## F on O's site in amorphous InGaZnO4 of low density (5.53 g/cm³), at an O site originally bonded to In at 2.13 Å, In at 2.16 Å, In at 2.22 Å, In at 2.34 Å
DD-PBE0 results
remark: a learned potential made the glass; not checked against measurements; one site in one model; the ion has left its site, so it's more like an interstitial near a neutral vacancy; includes a lasting rearrangement of the glass
(1+/1−) thermodynamic transition level below the conduction band edge: 0.36 eV